First-principles data

formula & symmetry & system & method & result \\
\hline
ZnIn2SnN4 & Pmn21 & - & r²SCAN+rVV10 & formation energy -0.14 eV atom⁻¹ \\
rhombohedral Bi$_{9}$Sb$_{4}$As$_{3}$ & R$\bar{3}$m, No. 166 & - & r²SCAN+rVV10 & ρ 8.97 g/cc; decomposition energy (negative if stable) 83 meV/atom; cohesive energy (E$_{coh}$) 2.65 eV atom⁻¹; density of states at the Fermi level 0.21 per eV per atom \\
cubic Ru$_{3}$OsSi$_{4}$ & Im$\bar{3}$m, No. 229 & - & PBEsol & formation energy -0.64 eV atom⁻¹ \\
orthorhombic Ba$_{4}$Ga$_{2}$Bi$_{3}$P$_{3}$ & Ama2, No. 40 & - & r²SCAN+rVV10 & V/N 31.7 Å³ per atom \\
AgAu4I5 & C2221 & - & HSEsol & formation energy -0.10 eV atom⁻¹ \\
tetragonal Cu$_{2}$AuVSe$_{4}$ & P$\bar{4}$2m, No. 111 & temperature: 600, bands: hse06, carriers: holes, doping: 19 & r²SCAN's bands fitted to HSE06's (with spin-orbit coupling) & E$_{g}$ used (HSE06+SOC) 1.35 eV \\
trigonal MoTe$_{3}$O$_{9}$ & P31c, No. 159 & - & r²SCAN+rVV10 & formation energy -1.41 eV atom⁻¹ \\
tetragonal NdCdPO & P4/nmm, No. 129 & temperature: 300 & r²SCAN & κ$_{L}$,c(300 K) from DFT (r2SCAN) + phonon BTE 2.97 W/m-K \\